Compound & Space group & Method & V/N [Å^3/atom] \\
\hline
LuBeAlO$_4$ & Pnma, #62 & r2SCAN meta-GGA & 10.1 \\